r2SCAN+rVV10 predicts that the (100) surface of Y5Te8 (C2/m) has a surface energy of 0.6 J/m².